Crystal	Method	Minimum Cu-Cu distance [Å]
symmetric tilt boundary of a Σ5 (210)[001] fcc Cu bicrystal	r2SCAN	2.27